Q: What does HSE06//r2SCAN+rVV10 give for the removal of one surface atom as SiI(g) on (2×1)-reconstructed Si(100) with one H on every dimer atom after H→I exchange of 0.8 per nm² (periodic surface cell, 1.18 nm² in area) (remark: not checked against measurements; an upper bound)?
A: The removal energy at the easiest site found, with any ligands taken from the surface is 6.19 eV.

Task: estimate the LC-ωPBE-D3(BJ)/SMD//B3LYP-D4 result for the Si-N bond-breaking reaction in wet etching of silicon nitride by aqueous HF plus H₃O⁺ (cluster model SiF₃-NHSi(OH)₃) (3 more waters included explicitly, 1 mol dm⁻³ etchant with its components already associated, proceeds associatively) (remark: this method missed its lab check).
Answer: ΔG(INT3, adduct) vs. separated reactants at 25 °C -28.0 kJ/mol, free energy of the fourth transition state (Si–N bond breaking with hydrogen transfer) with respect to the isolated reactants at 25 °C 10.9 kJ/mol and Gibbs energy ΔG of the post-reactive complex relative to the reactants at infinite separation (25 °C) -48.2 kJ/mol